single In atom on unsupported graphene with a six-carbon hole (one ring) functionalized with F, one per rim atom on all 6 rim atoms by r2SCAN+rVV10 (remark: not checked against measurements; may not be converged; a trap on the path costs more to leave) => barrier to pass through the sheet from where it lands 0.56 eV
tantalum mononitride (P-6m2), free-standing [2-1-10] nanowire (d = 0.75 nm), wire stoichiometry Ta6N6, 12 atoms in the 1D unit cell by PBEsol on rescaled r2SCAN geometries (remark: not checked against measurements) => excess energy over the bulk crystal (0 K) 1.279 eV/atom, excess energy per nominal surface area (0 K) 3.59 J/m²
wurtzite AlN doped with 16.7% La on the cation sites, with the dopants aligned in continuous columns along the c axis, no external stress, supercell composition Al40La8N48 by DFT (LDA) => static permittivity perpendicular to c (at fixed strain) 12.04, static permittivity along c (at fixed strain) 12.54
amorphous SiO2 with 4.1×10¹⁴ OH/cm², reaction Ru(chd)(CO)3 → Ru(chd)(CO)2* + CO (Ru(chd)(CO)3 = tricarbonyl(1,3-cyclohexadiene)ruthenium) at a full inhibitor layer of acetic acid (bound by AcOH + OH* → C2H3O2* + H2O; 3.4 per nm²), less one molecule per cell,, in-plane cell area 1.45 nm² by ωB97M-V//r2SCAN+rVV10 (remark: not checked against measurements; one patch of a glass that a learned potential made; the slab has a lower form) => transition-state energy (relative to the separated reactants) 0.65 eV, activation barrier (from the adsorbed state) 1.41 eV, shift of the transition-state energy by the inhibitor (inhibited less uninhibited surface, each at its best site) 0.06 eV, reaction energy (from the separated reactants to the adsorbed products) 0.38 eV, reaction energy (from the separated reactants to the separated products) 0.56 eV
hydroxylated β-Ga2O3(010) surface (5.8 terminal OH nm⁻², 5.8 bridging OH nm⁻²), reaction O-H* + MoO2Cl2 → O-MoO2Cl* + HCl (first ligand exchange), in-plane supercell area 1.37 nm² by ωB97M-V//r2SCAN+rVV10 (remark: r2SCAN+rVV10 missed its lab check on barriers; a higher saddle may lie on the way) => activation barrier (from the adsorbed state) 1.25 eV, transition-state energy (relative to the separated reactants) -0.50 eV, reverse barrier (from the adsorbed products) 0.78 eV
Al–acac cleavage in Al(CH3CH(CH2)CH3)(acac)* forming Al(CH3CH(CH2)CH3)* and acac* on the Al/Rh-terminated (110) surface of RhAl, acac: acetylacetonate by harmonic transition-state theory on RPBE//rev-vdW-DF2 (remark: no saddle was found on the path) => log10 of the forward rate constant in s⁻¹ (200 °C) 0.4, log10 of the forward rate constant in s⁻¹ (300 °C) 2.9, log10 of the forward rate constant in s⁻¹ (400 °C) 4.7, log10 of the backward rate constant in s⁻¹ (300 °C, per site at unit coverages) 6.3
Br in place of one Si atom 2.1 Å below the Sc-terminated ScSi(010) surface, axes c < a < b by rev-vdW-DF2 => height of Br above the clean surface's top atoms -2.50 Å, displacement of Br from the lattice site 0.43 Å, distance from Br to the nearest Sc 2.53 Å, Bader charge of Br -0.96 e, largest displacement of a host atom 0.36 Å
gaseous InMe(OMe)2⁺, doublet, cation of: dimethoxo(methyl)indium by ωB97X-D3(BJ) => In-C distance (center to ligand) 2.080 Å, shortest In-O distance (center to ligand) 1.916 Å, longest In-O distance (center to ligand) 2.291 Å, smallest C-In-O angle 105 degrees, largest C-In-O angle 167 degrees, O-In-O angle 88 degrees
monoclinic hafnia (P21/c), W interstitial defect (W_i), charge -1, spin 1/2, about C1 symmetry, nucleus: W with 5 O at 2.11 to 2.28 Å and 2 Hf at 2.55 to 2.58 Å, part of the defect and with the most spin by r2SCAN on HSE06 geometries (remark: transition-metal guests' couplings missed their lab check; the orbital term is left out, and may be large; the isotropic part lacks core polarization; in a test radical the isotropic part was over 25% off the all-electron value) => axial ¹⁸³W hyperfine coupling b (A∥ = a + 2b) -18.7 MHz
LaCoAl4 (Pmma), r2SCAN-relaxed structure, b < c < a by LAK => ballistic conductance per area (across the (111) plane) 0.100 ×10¹⁵ S/m²
gas-phase dissociation BMe2(OCH2CF3)⁺ → BMe(OCH2CF3)⁺ + CH3 by ωB97M-V//ωB97X-D3(BJ) (remark: not checked against measurements) => dissociation energy at 0 K 0.56 eV
isolated Se atom on suspended monolayer h-BN with one N monovacancy, at the permeation transition state, relaxed defect with two inequivalent sides, one labeled upper by rev-vdW-DF2 on r2SCAN+rVV10 geometries => net spin moment 1 μB
the reaction AlH(CH3)2Br* → AlH(CH3)Br* + CH3* on Al-terminated γ-TiAl(110) by harmonic transition-state theory on optB88-vdW//rev-vdW-DF2 (remark: the same calculation in rev-vdW-DF2 missed its lab check on barriers; a bond is so stretched that an adsorbate may be little more than its pieces; further bonds break past the saddle) => log10 of the forward rate constant in s⁻¹ (200 °C) 9.9, log10 of the forward rate constant in s⁻¹ (300 °C) 10.4, log10 of the forward rate constant in s⁻¹ (400 °C) 10.8
disilicon dinitride oxide (Cmc21), F–vacancy defect pair (F_O–V_N), charge -1, spin 1/2, about C1 symmetry, nucleus: N with 3 Si at 1.69 to 1.82 Å, 1.82 Å from the atom with the most spin by DFT-HSE06 => net p spin on the atom (in its PAW sphere) 0.024 electrons
SrTl (Pm-3m), r2SCAN-relaxed structure by DFT-PBEsol => product ρλ of resistivity and mean free path (constant mean free path) 13.7 ×10⁻¹⁶ Ω m²
bare Ru(0001), reaction [CHO2]* + Ru(tmm)(CO)3 → [CHO2]Ru(tmm)(CO)2* + CO (Ru(tmm)(CO)3 = tricarbonyl(trimethylenemethane)ruthenium) at a full inhibitor layer of HCOOH (bound by HCOOH → CHO2* + ½ H2; 7.6 per nm²), less one molecule per cell,, 1.57 nm² cell by rev-vdW-DF2//r2SCAN+rVV10 (remark: not checked against measurements; from a constrained structure, not a true saddle) => transition-state energy (relative to the separated reactants) 2.10 eV, activation barrier (from the adsorbed state) 2.64 eV
cyclo[C(CH2)CHCHCHCHCH]* + O* → cyclo[C(CH)CHCHCHCHCH]* + OH* on Mo(110) by optB88-vdW//rev-vdW-DF2 (remark: the same calculation in rev-vdW-DF2 missed its lab check) => activation barrier from the separately adsorbed reactants 1.57 eV
interstitial oxygen in amorphous indium gallium oxide (In:Ga = 1:2), site relaxing to a peroxide at q = 0, d(O–Ga) = 2.00 Å and d(O–In) = 2.27 Å on the first O, d(O–Ga) = 1.91, 2.02 Å on the second by DD-PBE0 (remark: a learned potential made the glass; not checked against measurements, and a related check on crystals missed; one site in one model) => transition level below conduction band (0/-2) 1.61 eV, transition level above valence band (0/-2) 2.45 eV
isolated neutral Mg–Ta diatomic system, lowest state found, E(AB) − E(A) − E(B) by scalar-relativistic r2SCAN (remark: not checked against measurements) => interaction energy (0.25 Å apart) 8333.7 eV, interaction energy (0.3 Å apart) 5293.7 eV, interaction energy (0.35 Å apart) 3518.7 eV, interaction energy (0.4 Å apart) 2439.9 eV, interaction energy (0.45 Å apart) 1743.2 eV, interaction energy (0.5 Å apart) 1266.3 eV
reaction MoF* → Mo* + F* on Si-terminated tetragonal MoSi2(112) precovered with 12.1 F per nm², slab cell with a surface area of 1.24 nm² by rev-vdW-DF2 (remark: this method missed its lab check on clean surfaces' barriers; the surface itself rearranges; the barrier may be too high, as the path starts above the reactants' lowest state; the layer rearranges into a higher form than its reference, and a lower one may exist; may include a further rebuilding of the surface) => activation barrier from the adsorbed reactant 2.64 eV
AlI3_ads → AlI2_ads + I_ads on aluminum-terminated Al3Ta(110) by harmonic transition-state theory on r2SCAN+rVV10//rev-vdW-DF2 (remark: the same calculation in rev-vdW-DF2 missed its lab check on barriers) => log10 of the forward rate constant in s⁻¹ (200 °C) 8.5, log10 of the forward rate constant in s⁻¹ (300 °C) 9.1, log10 of the forward rate constant in s⁻¹ (400 °C) 9.6, log10 of the backward rate constant in s⁻¹ (300 °C, per site at unit coverages) 11.4, log10 of the reaction probability per collision from the gas (300 °C) 0.0
amorphous In-Ga-Zn oxide (In:Ga:Zn = 4:2:3), In atom (bonded to 5 O; 3.03 Å from the defect) at interstitial H (charge -1; as a hydroxyl; nearest metals Zn at 2.3 Å, Ga at 2.3 Å, Zn at 2.6 Å, Zn at 2.7 Å and In at 2.7 Å) by DFT-r2SCAN (remark: not checked against measurements; a learned potential made the glass; metals trap two of the electrons, and in HSE06 such forms are almost never as stable as charge +1; without the cell's charged background, about 0.2 eV higher per unit of positive charge; with the core hole its sign may differ) => initial-state In 1s binding-energy shift (relative to its element's mean in the defect-free film) -0.11 eV, initial-state In 1s binding-energy shift (relative to the same atom without the defect) -0.31 eV
isolated neutral Mo–Te diatomic system, lowest-energy electronic solution found, head-on encounter, energy as ECM by scalar-relativistic MP2 (remark: not checked against measurements) => distance of closest approach (at 1000 eV) 0.707 Å, distance of closest approach (at 3000 eV) 0.507 Å
a shorted capacitor of polar (Pca21) Hf0.5Zr0.5O2 (001) between Ti-ended TiN(111) electrodes, 8 cation planes thick, ordered alloy, rock-salt TiN strained to fit the film, abrupt single-domain model, polarization counted from cubic fluorite by HSE06 band edges on the r2SCAN+rVV10 line-up (remark: this method missed its lab check; the film became distorted at an interface) => electron barrier (interface that the polarization points away from) 1.27 eV, electron barrier (interface that the polarization points toward) 0.94 eV, hole barrier (interface that the polarization points away from) 4.46 eV, hole barrier (interface that the polarization points toward) 4.80 eV